Computed values

We ran r2SCAN on an O atom (bonded to 1 In and 2 Ga; 3.88 Å from the defect) at an O vacancy (charge +2; the missing O was bonded to 3 Ga; nearest metals Ga at 1.6 Å, Ga at 2.3 Å, Ga at 3.0 Å, Ga at 3.2 Å and Ga at 3.3 Å) in amorphous oxide with a metal composition of In:Ga:Zn = 1:4:1 (remark: such values missed their lab check; a learned potential made the glass; includes a lasting rearrangement of the glass) and found that its quadrupole coupling C_Q of ¹⁷O is 5.86 MHz and its field-gradient asymmetry η is 0.34.
We ran HSE06 on r2SCAN geometries on an O atom (bonded to 2 Ga and 1 Zn at 1.84 to 1.96 Å) in amorphous Ga-Zn oxide (Ga:Zn = 5:1) (defect-free, quenched sample 5) (remark: such values missed their lab check; a learned potential made the glass) and found that its quadrupole coupling C_Q of ¹⁷O is 5.17 MHz.
We ran HSE06 on r2SCAN geometries on an O atom (bonded to 3 Ga at 1.87 to 1.98 Å) in amorphous indium gallium oxide with an atomic In:Ga ratio of 1:2 (non-defective cell, melt-quench realization 6) (remark: such values missed their lab check; a learned potential made the glass) and found that its quadrupole coupling C_Q of ¹⁷O is 5.23 MHz.
When an O atom (bonded to 2 In and 1 Ga; 2.91 Å from the defect) at an O vacancy holding two H (charge 0; as two H on metals; the missing O was bonded to 2 In and 2 Ga; nearest metals Ga at 2.0 Å, Ga at 2.0 Å, In at 2.6 Å, In at 2.6 Å and Ga at 3.5 Å) in amorphous indium gallium oxide with an atomic In:Ga ratio of 2:1 is calculated with r2SCAN (remark: such values missed their lab check; a learned potential made the glass), the quadrupole coupling C_Q of ¹⁷O is 5.36 MHz and the field-gradient asymmetry η is 0.20.